According to DFT (PBEsol), Cr₂V (space group No. 139) has a Debye temperature from elastic constants of 573.7 K.